First-principles data

Compound	Space group	System	Method	Remark	net magnetization [μ_B/atom]
ScNiCoIn	F-43m, No. 216	constrained to the ScIrCoIn lattice	WC	-	0.23
RuAg3	P-6m2, No. 187	-	WC	doubtful	0.15